DFT results

With DFT (r2SCAN), we obtain for antisite P on the In sublattice (P(In)) in InP (charge 0, C3v symmetry, local vibrational mode: the highest of 6, 2-fold degenerate) a fraction of the mode's kinetic energy localized on the defect's P atom of 0.53, a fraction of the mode's kinetic energy on one P atom 2.26 Å from the defect P (largest among 3 such atoms) of 0.15, a 2nd largest fractional contribution to the kinetic energy of the mode among the 3 phosphorus atoms 2.26 Å from the defect's phosphorus atom of 0.14 and a fraction of the mode's kinetic energy on one P atom 2.26 Å from the defect P (3rd largest among 3 such atoms) of 0.14.